Computed values

With LAK ΔSCF on r²SCAN geometries, we obtain for a Zr atom (bonded to 6 O at 2.07 to 2.31 Å and 1 F at 2.16 Å; bonded to the added F; 2.8 Å into the orthorhombic Hf0.5Zr0.5O2 from the electrode's outer plane that the polarization points towards) at interstitial F (1.1 Å outside the electrode's outer plane that the polarization points towards) in a stack of TiN(111)/orthorhombic Hf<sub>0.5</sub>Zr<sub>0.5</sub>O<sub>2</sub>/TiN(111) stack (remark: atoms' shifts narrowly missed their lab check; one small model of the interface; the stack's own moments are left out; without the defect, a final state screened by an electron from the metal, up to 1 eV under the poorly screened one; a final state screened by an electron from the metal, up to 1 eV under the poorly screened one) a Zr 3d core-level shift relative to the same atom in the defect-free structure of 0.54 eV.
With PBEsol ΔSCF on r²SCAN geometries, we obtain for a Zr atom (bonded to 6 O at 2.07 to 2.33 Å and 1 N at 2.35 Å; bonded to the added N; 3.0 Å into the monoclinic ZrO2(010) from the electrode's outer plane) at N on O's site (0.7 Å outside the electrode's outer plane) in a stack of monoclinic ZrO<sub>2</sub>(010) sandwiched between TiN(001) electrodes with an excess of 5.5 O atoms/nm² (remark: atoms' shifts narrowly missed their lab check; one small model of the interface; includes a wider rearrangement of the stack; atoms move off their sites; a final state screened by an electron from the metal, up to 1 eV under the poorly screened one; the shift's zero is unsure by a few tenths of an eV) a ΔE<sub>B</sub>(Zr 3d) with respect to the mean E<sub>B</sub> 3 to 5.5 Å from the metal in monoclinic ZrO<sub>2</sub>(010) without the defect of -0.19 eV, a Zr 3d binding-energy shift excluding final-state screening, referenced to the average 3 to 5.5 Å from the metal in monoclinic ZrO<sub>2</sub>(010) without the defect of 0.28 eV and a final-state contribution to the Zr 3d core-level shift relative to the average line 3 to 5.5 Å from the metal in defect-free monoclinic ZrO<sub>2</sub>(010) of -0.47 eV.
Calculations on Ta on Zr's site next to a vacancy of O in monoclinic ZrO2 (space group P21/c) (charge +1, on the O site with 4 Zr at 2.15 to 2.27 Å, atom: Zr with 6 O at 2.05 to 2.25 Å, 2.2 Å from the defect) with PBEsol ΔSCF on r²SCAN geometries (remark: such values missed their lab check, which had only other elements) yield a change in zirconium 3d binding energy from its perfect-crystal value of -0.57 eV.
With PBEsol ΔSCF on HSE06 geometries, we obtain for a Zr atom (bonded to 6 O at 2.04 to 2.43 Å and 1 Zr at 3.28 Å; 2.0 Å from the defect's centre; 4.2 Å into the orthorhombic Hf0.5Zr0.5O2 from the interface) at an O vacancy (charge -2; 5.9 Å into the orthorhombic Hf0.5Zr0.5O2 from the interface) in a stack of orthorhombic Hf<sub>0.5</sub>Zr<sub>0.5</sub>O<sub>2</sub>(100) film on an amorphous SiO<sub>2</sub> substrate (remark: atoms' shifts narrowly missed their lab check; one small model of the interface; the alloy is an ordered stand-in) a Zr 3d core-level shift relative to the same atom in the defect-free structure of -2.01 eV, an initial-state component of the Zr 3d CLS vs. the same atom in the defect-free cell of -1.09 eV and a final-state (screening) contribution to the Zr 3d binding energy shift relative to the same atom in the defect-free structure of -0.92 eV.